DFT results

Crystal  Symmetry  Theory  Rms displacement along one axis at 0 K (Sr) [Å]  Rms displacement along one axis at 0 K (Ca) [Å]  Rms displacement along one axis at 0 K (Se) [Å]
Sr3CaSe4  Cmmm  r2SCAN+rVV10  0.043  0.054  0.044